HSE06 ΔSCF on r2SCAN+rVV10 geometries gives a surface Hf atom (bonded to 5 O, and to F of the adsorbate; 0.9 Å below the adsorbate-free surface's top heavy atom) beside intact adsorbed CHF3 on bare m-HfO2(001) surface (0.95 nm⁻² coverage) (remark: its lab check passed, but had no case like this; the surface is metastable, as it has a lower form; its calibration, in a metal, may not carry over; a bond of the surface opens; less sure for a transition metal in a compound) a Hf 4f7/2 binding energy (referenced to the vacuum level of the adsorbate-free surface, calibrated to one measured line) of 22.01 eV.
HSE06 ΔSCF on r2SCAN+rVV10 geometries gives a surface O atom (bonded to Si, and to Cu of the adsorbate; 0.2 Å below the adsorbate-free surface's top heavy atom) beside the adsorbed product of the step O-H* + Cu(hfac)2 → O-Cu(hfac)* + Hhfac on α-cristobalite SiO2(101) surface with 4.9 single silanol groups per nm² (0.61 nm⁻² coverage) (remark: its lab check passed, but had no case like this; the product may have lower forms) an O 1s binding energy (referenced to the vacuum level of the adsorbate-free surface, calibrated to one measured line) of 536.42 eV and an O 1s BE shift from the substrate signal of -1.53 eV.